DFT results

According to r2SCAN and r2SCAN+rVV10, BiCu2AlSe4 (I-42m) has a refractive indices for light polarised (across c) of 3.212 and a refractive indices for light polarised (along c) of 2.924.
According to DFT (r2SCAN), RbHB2P2O9 (P2_1/c) (calculated at 600 K) has a cubic forces at classical thermal displacements percent of harmonic of 18, a four phonon percent of heat carrying phonons scattering of 30 and a tunnelling percent of conductivity of 73.
At the r2SCAN+U level, Cd2Mn3O8 (C2/m) shows a rms displacement at 298 K (Cd, a) of 0.070 Å, a rms displacement at 298 K (Cd, b) of 0.076 Å, a rms displacement at 298 K (Cd, c) of 0.078 Å, a rms displacement at 298 K (Mn, a) of 0.065 Å, a rms displacement at 298 K (Mn, b) of 0.058 Å and a rms displacement at 298 K (Mn, c) of 0.057 Å.
According to DFT (r2SCAN), Cu2ZnSiSeS3 (Cm) (calculated at 600 K) has a lattice thermal conductivity (a) of 3.3 W/(m K), a lattice thermal conductivity (b) of 2.9 W/(m K) and a lattice thermal conductivity (c) of 2.9 W/(m K).